Simulation summary

* clean (100)-oriented TiN surface, surface Ti atom (bonded to 5 N, and to Si of the adsorbate; 0.1 Å below the adsorbate-free surface's top heavy atom) beside reacted SiI4 (split into I3Si (on Ti) and I (on Ti)), coverage 0.86 × 10¹⁴ cm⁻²: PBEsol ΔSCF on r2SCAN+rVV10 geometries (remark: its lab check passed, but had no case like this; its calibration, in a metal, may not carry over; other products may be lower) Ti 2p3/2 binding energy (referenced to the Fermi level, calibrated to one measured line) 454.71 eV